* bilayer of α-In2Se3-type Ga2Se3 (fourfold side down) midway between AbBcA BaAcB and AbBcA CbBaC stacking, anion positions in capital letters, lowest atomic plane first: rev-vdW-DF2 (remark: not checked against measurements; rough, as the gap is nearly or fully closed; sensitive to the choice of valence shells) energy relative to AbBcA BaAcB stacking 16.67 meV per unit cell, vdW gap d_vdW (atomic plane to atomic plane) 3.284 Å
* bilayer of α-In2Se3-type Ga2S3 (fourfold side down) in AbBcA AcCbA stacking, anion positions in capital letters, lowest atomic plane first: rev-vdW-DF2 (remark: not checked against measurements; sensitive to the choice of valence shells) energy relative to AbBcA BaAcB stacking 69.58 meV per unit cell, vdW gap d_vdW (atomic plane to atomic plane) 3.747 Å
* bilayer of α-In2Se3-type In2S3 (fourfold side down) in AbBcA AcCbA stacking, anion positions in capital letters, lowest atomic plane first: optB86b-vdW (remark: not checked against measurements; rough, as the gap is nearly or fully closed; a layer's own planes slip at some shifts, so it may keep its form only by symmetry; sensitive to the choice of valence shells) energy relative to AbBcA BaAcB stacking 96.41 meV per unit cell, vdW gap d_vdW (atomic plane to atomic plane) 3.682 Å